Simulation summary

Formula	Symmetry	Case	Functional	Remark	A_iso(¹⁷⁷Hf) [MHz]	Axial part (A∥ − A_iso)/2 of the ¹⁷⁷Hf hyperfine tensor [MHz]
monoclinic HfO2	P21/c	Si on Hf's site next to Si on Hf's site, charge +1, spin 1/2, about C1 symmetry, nucleus: Hf with 7 O at 2.01 to 2.27 Å, 2.27 Å from the atom with the most spin	HSE	the isotropic part lacks core polarization	-21.5	-1.01